First-principles data

- Mg8Ni2Rh [C2/m]: DFT-r2SCAN unscreened Drude ħω_p 4.57 eV, lowest bare plasma energy over all polarisations 4.18 eV, lowest bulk plasmon energy 12.82 eV, localised surface plasmon Q factor (−ε1/ε2) for 633 nm light 0.22, solar absorptivity of the opaque material 34 %, luminous transmittance T_lum for a 10 nm thin film 22 %
- barium plumbate (BaPbO₃) [Imma, #74]: DFT-r2SCAN formation energy from the elements -1.92 eV per atom
- As2Se3 [P-3m1]: r²SCAN+rVV10 shifted to the HSE06 gap long-wavelength index of refraction 5.16, high-frequency dielectric constant 26.6, refractive index at 589 nm 6.91, double refraction at long wavelengths 0.656, optical anisotropy Δn (589 nm) 0.697, direct-transition absorption onset at α = 1 × 10⁴ cm⁻¹ 1.05 eV; vs experimental value: As2Se3 (amorphous): refractive index = 2.83 (at 1550 nm, annealed glass); As2Se3 (phase not stated): electronic permittivity = 8.8 (along c, 300 K)
- Ga₃Nb₅B [P6₃/mcm, #193]: DFT-r2SCAN incompressibility 185 GPa
- Fe₂LuO₄ [C2/m, #12]: r²SCAN+U zz component of the Lu electric-field-gradient tensor in its principal axis system 25.9 ×10²¹ V/m², Lu quadrupolar asymmetry parameter ηQ 0.00, magnitude of the Lu quadrupole coupling constant 2186 MHz, frequency of the uppermost Lu NQR line 468 MHz, zz component of the Fe electric-field-gradient tensor in its principal axis system 7.29 ×10²¹ V/m², Fe quadrupolar asymmetry parameter ηQ 0.18
- PdSe2S4Br2 [P-1]: r²SCAN+rVV10 shifted to the HSE06 gap refractive index at 589 nm for light polarized at 6° to a 2.49, n at 589 nm along the indicatrix axis 31° from the crystallographic c axis 2.88, refractive index for 589 nm light polarised at an angle of 55° to the b-axis 3.19
- Co₄MnY [F4̄3m, #216]: DFT-r2SCAN interband part of Im ε(ω) at a photon energy of 3 eV 12, interband part of Im ε(ω) at a photon energy of 5 eV 6.4
- PdSn(BO3)2 [P-1]: DFT-r2SCAN stiffness coefficient c44 56.1 GPa, stiffness coefficient c55 79.5 GPa, stiffness coefficient c66 102 GPa, stiffness coefficient c14 -32.6 GPa, stiffness coefficient c15 4.9 GPa, stiffness coefficient c16 32.5 GPa
- SbP₄O₁₂ [C2/c, #15]: DFT-r2SCAN absolute local spin moment on Sb including SOC 0.20 Bohr magnetons
- C₁₆H₄₀Br₆Mg₄O₅ [I4̄, #82]: r²SCAN+rVV10 zz component of the Mg electric-field-gradient tensor in its principal axis system -3.52 ×10²¹ V/m², Mg quadrupolar asymmetry parameter ηQ 0.03, magnitude of the Mg quadrupole coupling constant 16.9 MHz, frequency of the uppermost Mg NQR line 5.08 MHz
- InSr₃Li₂ [P3̄m1, #164]: DFT-r2SCAN spectral reflectance R(λ) at 450 nm 55 %, spectral reflectance R(λ) at 550 nm 49 %, spectral reflectance R(λ) at 633 nm 43 %, spectral reflectance R(λ) at 650 nm 44 %
- Ga₂AgCu [R3m, #160]: DFT-r2SCAN σ_abs/V for a small spherical nanoparticle in water at λ = 400–700 nm 9.6 μm²/μm³, σ_abs/V for a small spherical nanoparticle in water at λ = 700–1350 nm 2.3 μm²/μm³
- NpPbTl₂F₈ [I4̄m2, #119]: r²SCAN+U nearest-neighbour Np–F distance 2.29 Å, nearest-neighbour Pb–F distance 2.60 Å, nearest-neighbour Tl–F distance 2.76 Å
- Sc5MgSb6 [C2/m]: r²SCAN+rVV10 maximum ρλ over the transport axes 41.2 ×10⁻¹⁶ Ω m²
- Ga₃Ni₄ [R3̄, #148]: DFT-r2SCAN calculated Eg 0.00 eV
- MgAg₂Br₄ [I4̄2m, #121]: r²SCAN+rVV10 energy above the ground-state hull 87 meV atom⁻¹, atomisation energy per atom 2.91 eV per atom, calculated density 4.44 g/cm^3
- Sc₄GeCSb [Cmcm, #63]: DFT-r2SCAN zz component of the Sb electric-field-gradient tensor in its principal axis system -7.36 ×10²¹ V/m², Sb quadrupolar asymmetry parameter ηQ 0.16, magnitude of the Sb quadrupole coupling constant 96.7 MHz, frequency of the uppermost Sb NQR line 28.9 MHz
- Au₂Pd₃Mn [Cmmm, #65]: DFT-r2SCAN 3d orbital population per Mn atom (occupied states) 5.4, EF-referenced center of mass of the occupied Mn 3d partial DOS -3.07 eV, 4d orbital population per Pd atom (occupied states) 9.4, EF-referenced center of mass of the occupied Pd 4d partial DOS -2.40 eV, 5d orbital population per Au atom (occupied states) 9.7, EF-referenced center of mass of the occupied Au 5d partial DOS -4.12 eV
- Mg3PtGa3Si2 [P-62m]: DFT-r2SCAN incompressibility 90 GPa
- AuPdNb₆ [Pm3̄, #200]: DFT-r2SCAN incompressibility 194 GPa
- Ag2ScInS4 [I-4]: DFT-r2SCAN incompressibility 59 GPa
- Cr₂Se₃S [P3m1, #156]: r²SCAN+rVV10 highest spin moment in any atom-centred sphere 2.11 Bohr magnetons
- VKCl₂F₂ [Cmmm, #65]: DFT-HSE06 calculated Eg^dir 3.16 eV
- ZnNi₆B₂ [Immm, #71]: DFT-r2SCAN formation energy from the elements -0.22 eV per atom